DFT results

According to r2SCAN, an O atom (bonded to 2 In, 1 Ga and 1 Zn; 3.40 Å from the defect) at an O vacancy holding two H (charge +2; as one H on metal and a hydroxyl; the missing O was bonded to 4 In; nearest metals In at 2.1 Å, In at 2.3 Å, In at 2.3 Å, In at 2.6 Å and Ga at 3.5 Å) in amorphous oxide with a metal composition of In:Ga:Zn = 3:1:2 (remark: such values missed their lab check; a learned potential made the glass) has a ¹⁷O quadrupole coupling constant (C_Q) of 1.23 MHz and a quadrupolar asymmetry parameter η$_{Q}$ of 0.34.